First-principles data

| Compound | Case | Method | Remark | Bond distance of the new H-Si bond in the product state [Å] |
|---|---|---|---|---|
| Cl-covered Si(110) | reaction SiH4(g) + Cl* → H* + SiH3Cl(g) (exchange with a surface group; the two bonds swap partners) at a surface Si atom, 1.25 nm² cell | r2SCAN+rVV10 | includes the strain of a crowded layer | 1.48 |